Simulation summary

Task: estimate the PBE result for As1 K1 O3 Zn4 (space group P-6m2).
Answer: volume 17.1 Å³/atom

Task: estimate the HSE06 result for the (11-20) face of Ag1 Cr1 Te2 (space group P-3m1) (6.3 Å film) (remark: doubtful: this k-mesh is coarse for a metal).
Answer: work function 5.08 eV

Task: estimate the r²SCAN result for a (010) thin film of Ge1 Ni2 Si1 (about 12 Å thick (on the ordered crystal's own axes), with Ti for the outermost Ge).
Answer: net magnetic moment 0.12 μB/atom

Task: estimate the HSE06 result for Hf1 O4 Sn1 (space group Cmmm).
Answer: theoretical widest gap near the Fermi level 4.099 eV and theoretical gap between filled and empty levels 4.099 eV

Q: What does PBE give for Al5 Ga2 In1 N8 (space group P-42m)?
A: The theoretical widest gap near the Fermi level is 2.371 eV and the theoretical gap between filled and empty levels is 2.371 eV.

Task: estimate the PBEsol result for the point defect Pb_Rh in delafossite CuRhO2 (1 in 7).
Answer: lattice constant a 3.137 Å, lattice constant c 17.09 Å, mean distance from the doped site to its 6 nearest neighbours 2.355 Å and change in volume per atom 5.216 %

Task: estimate the LAK result for Bi2 Ga1 In1 (space group R3m).
Answer: density of states within about 0.4 eV of the Fermi level 0.094 states/eV per atom

Task: estimate the PBE result for a (10-10) thin film of C1 Nb2 (about 11 Å thick, with W for the outermost Nb).
Answer: density of states within about 0.2 eV of the Fermi level 0.613 states/eV per atom

Task: estimate the PW91 result for the neutral point defect Va_O (site 1 of 6) in Al1 Ga1 In2 O6 (space group Cm) (30-atom cell, from the pure elements) (remark: doubtful: it includes the strain energy of another functional's geometry).
Answer: formation energy 3.61 eV

Task: estimate the PBE result for PdAuSn2 (space group P-3m1).
Answer: volume 22.0 Å³/atom

Q: What does PET-OMat-S+D3(BJ) (machine-learned potential) give for the point defect Hf_Zr in O2 Zr1 (space group P4_2/nmc) (1 in 8)?
A: The substitution energy is -0.28 eV.

Q: What does RPBE give for rock salt CrN (remark: not the ground state)?
A: The net magnetic moment is 1.20 μB/atom.